Computed values

With r2SCAN+rVV10, we obtain for initially clean m-ZrO2(-111) with an adsorbed HF density of 5.3 × 10¹⁴ cm⁻² (1.33 nm² surface cell) (remark: a rebuilt layer, which a real surface needn't reach; from a provisional projection) a bond-averaged ICOHP before surface treatment for the retained back bonds to zirconium of a raised surface oxygen atom binding 2 added H of -3.83 eV and an avg. intact O-Zr back-bond ICOHP (after modification, lifted surface O bonded to 2 added H) of -3.06 eV.